First-principles data

## tetragonal (P42/nmc) HfO2 with Sc on 12.5% of the cation sites and Ta on 12.5% of the cation sites, stress-free, one quasi-random Hf24Sc4Ta4O64 cell
DFT-r2SCAN results
remark: not checked against measurements; the tetragonal cell is distorted, and is tetragonal only on average
mean optical dielectric constant: 4.78